Calculated properties

Formula, Space group, Case, Theory, Electron affinity (EA) [eV]
InAl2P2Sb (100), I-4m2, 6.2 Å film, sX-LDA, 4.99